Compound & Symmetry & Functional & Remark & Result \\
\hline
monoclinic CuMnScSe₃ & P2₁/m, No. 11 & DFT-HSE06 & - & computed smallest direct gap 1.16 eV \\
tetragonal RaPm₂PdO₅ & P4/mbm, No. 127 & DFT-HSE06 & 4f levels left out & computed smallest direct gap 4.06 eV; computed Eg^SOC 3.94 eV; computed minimum direct band gap with spin-orbit coupling 4.04 eV \\